DFT results

Q: What does DFT-PBEsol give for the mercury zinc telluride Hg3Zn2Te5 (Imm2)?
A: The lowest ω_opt(Γ) (< 0 if imaginary) is 21.63 cm^-1, the κl,avg (300 K) is 1.371 W m⁻¹ K⁻¹ and the average κL at 300 K (isotopically pure) is 1.376 W m⁻¹ K⁻¹.

Q: What does DFT (r2SCAN) give for CsK2As (Fm-3m)?
A: The theoretical bandgap is 1.48 eV.

Q: What does DFT-PBEsol give for zinc-blende GaAs (F-43m)?
A: The κl,avg (300 K) is 37.78 W m⁻¹ K⁻¹ and the average κL at 300 K (isotopically pure) is 38.56 W m⁻¹ K⁻¹.
Experiment gives it a thermal conductivity of 46 W/(m K) (high resistivity).

Task: estimate the DFT-PBEsol result for MgIr2Ga (P4/mmm) (+1.5% biaxial strain in the (100) plane, other dimensions held).
Answer: DOS within ~0.2 eV of EF 0.311 states/eV per atom, average band velocity magnitude at EF 7.965 10⁵ m/s, strain energy per atom 9.014 meV per atom and average in-plane normal stress (+ tensile, − compressive) 6.648 GPa